Computed values

Q: What does HSE06 hybrid DFT give for CdHg₂ZnTeS₃ (space group Amm2)?
A: The volume is 26.5 Å³ per atom.

Q: What does DFT (PBEsol) give for InGa₃P₂Sb₂ (space group R3m) (shear strain of +4.5% between the [112̄0] and [11̄00] directions) (remark: without LO-TO splitting)?
A: The top optical phonon is 349 cm⁻¹.

Q: What does r2SCAN+rVV10 give for GaSb₃Se₄Te₂ (space group R3m)?
A: The density is 6.098 g/cm³, the mean distance to the nearest neighbour is 2.805 Å, the lattice constant a is 4.040 Å, the lattice constant c is 58.15 Å and the mean distance from the Ga site to its 6 nearest neighbours is 2.793 Å.

Task: estimate the DD-PBE0 result for CsGaS2 (space group R-3m).
Answer: theoretical band gap 2.62 eV